{"formula": "A15 Ta3Au", "sg": "Pm-3n", "case": "(001) biaxial strain, ε = -1%", "xc": "hybrid DFT (HSE06)", "lowest zone-center optical phonon frequency (negative if imaginary) [cm-1]": 74.55}
{"formula": "BaAg2SnO4", "sg": "I222", "xc": "DFT (r2SCAN)", "lowest zone-center optical phonon frequency (negative if imaginary) [cm-1]": 72.87}
{"formula": "TiCo5", "sg": "P-62m", "xc": "EAM (force field)", "lowest zone-center optical phonon frequency (negative if imaginary) [cm-1]": 135.7}
{"formula": "ordered LaP0.5Sb0.5", "sg": "P4/mmm", "xc": "DFT (r2SCAN)", "lowest zone-center optical phonon frequency (negative if imaginary) [cm-1]": 61.62}
{"formula": "Ti2Al", "sg": "P63/mmc", "xc": "DFT-PBEsol", "lowest zone-center optical phonon frequency (negative if imaginary) [cm-1]": 125.6}
{"formula": "ordered Sn0.125Ge0.125Si0.75", "sg": "Pmm2", "case": "strained +4.5% in shear between [010] and [001]", "xc": "vdW-DF2", "lowest zone-center optical phonon frequency (negative if imaginary) [cm-1]": 73.33}
{"formula": "Hf2ZnNi3Al2", "sg": "P-4m2", "xc": "DFT-PBEsol", "lowest zone-center optical phonon frequency (negative if imaginary) [cm-1]": 54.34, "300 K lattice-scattering resistivity in the basal plane [μΩ·cm]": 42.23, "phonon contribution to the c-axis resistivity at room temperature [μΩ·cm]": 44.75, "λep": 0.638, "electronic mean free path ℓ at room temperature [nm]": 3.538}
{"formula": "Hf2V3Pt", "sg": "R-3m", "xc": "PET-OMat-S (machine-learned potential)", "lowest zone-center optical phonon frequency (negative if imaginary) [cm-1]": 110.2}